Calculated properties

According to rev-vdW-DF2, the reaction Ir(MeCp)(cod)* → Ir(cyclo[C(CH2)CHCHCHCH])(cod)* + H* on Ir(100) (cod: 1,5-cyclooctadiene) has a d(C–H) at the transition state for the bond being cleaved of 1.32 angstrom, an abs(ν_imag) at the TS, rigid slab of 414 1/cm, a q_Bader(ads) at the TS of 0.30 e and a ΔZPE‡ (forward) of -0.11 eV.